Relaxed structures from a DFT study of the reaction SiH2I2* → SiH2I* + I* on Si-terminated tetragonal MoSi2(112) precovered with 14.5 F per nm²

They can include metastable forms and reference structures, such as a clean host or a free molecule. Learned potentials proposed many of the starting structures, and made any amorphous part.

A slab (F18Mo24Si60), relaxed in rev-vdW-DF2 with the first 48 atoms held:
102
Lattice="12.8556 0 0 -3.222 9.6417 0 0 0 25" pbc="T T F"
Si 3.178 3.18 6
Si 9.606 3.18 6
Si -0.039 6.394 6
Si 6.389 6.394 6
Si 3.172 9.608 6
Si 9.6 9.608 6
Si 5.609 2.397 6.673
Si 12.036 2.397 6.673
Si 2.392 5.611 6.673
Si 8.82 5.611 6.673
Si -0.825 8.825 6.673
Si 5.603 8.825 6.673
Mo 1.581 1.583 7.321
Mo 8.009 1.583 7.321
Mo 4.793 4.797 7.321
Mo 11.22 4.797 7.321
Mo 1.576 8.011 7.321
Mo 8.004 8.011 7.321
Si 3.982 0.769 7.968
Si 10.41 0.769 7.968
Si 0.765 3.983 7.968
Si 7.193 3.983 7.968
Si 3.977 7.197 7.968
Si 10.404 7.197 7.968
Si 3.196 3.199 8.641
Si 9.624 3.199 8.641
Si -0.02 6.413 8.641
Si 6.407 6.413 8.641
Si 3.191 9.627 8.641
Si 9.619 9.627 8.641
Mo 5.597 2.385 9.289
Mo 12.024 2.385 9.289
Mo 2.38 5.599 9.289
Mo 8.808 5.599 9.289
Mo -0.836 8.813 9.289
Mo 5.591 8.813 9.289
Si 1.57 1.571 9.937
Si 7.997 1.571 9.937
Si 4.781 4.785 9.937
Si 11.209 4.785 9.937
Si 1.564 7.999 9.937
Si 7.992 7.999 9.937
Si 4 0.787 10.609
Si 10.428 0.787 10.609
Si 0.784 4.001 10.609
Si 7.212 4.001 10.609
Si 3.995 7.215 10.609
Si 10.423 7.215 10.609
Mo 3.193 3.176 11.209
Mo 3.194 9.61 11.194
Mo 9.628 3.189 11.331
Mo -0.033 6.41 11.255
Mo 6.38 6.422 11.258
Mo 9.618 9.627 11.252
Si 2.342 5.681 11.849
Si 5.605 8.793 11.945
Si 12.042 2.378 11.983
Si -0.819 8.782 12.002
Si 5.615 2.293 12.11
Si 8.769 5.652 12.083
Si 1.66 1.62 12.534
Si 1.659 8.065 12.467
Si 8.04 8.066 12.482
Si 7.999 1.641 12.593
Si 4.799 4.749 12.557
Si 11.255 4.754 12.602
Mo 10.379 0.773 13.113
Mo 0.849 4.001 13.099
Mo 7.176 4.057 13.115
Mo 4.018 0.703 13.167
Mo 4.019 7.177 13.197
Mo -2.369 7.301 13.266
Si 3.351 2.947 13.845
Si 0.045 0.053 13.9
Si -0.142 6.148 13.895
Si 6.231 6.239 14.004
Si 9.363 3.702 14.069
Si 2.816 5.207 14.168
Si 5.134 9.404 14.329
Si 5.961 0.056 14.749
F 10.02 2.252 14.709
F 7.223 7.175 14.907
F 8.248 9.623 14.869
Si 0.559 2.331 14.963
F 0.818 6.951 14.96
F 2.992 8.03 15.115
F -0.149 9.515 15.144
F 9.7 6.489 15.475
Si -1.38 8.441 15.462
Si 6.628 3.738 15.572
Si 10.158 4.96 15.887
F 5.598 9.241 15.868
F 1.852 2.211 15.951
F 5.104 3.346 15.968
F -0.623 2.349 16.055
F -1.132 5.043 16.175
F 5.726 0.524 16.265
F 7.523 2.602 16.293
F -2.417 9.32 16.348
F 6.859 5.023 16.526
F -0.826 7.57 16.679
F 9.492 4.647 17.28
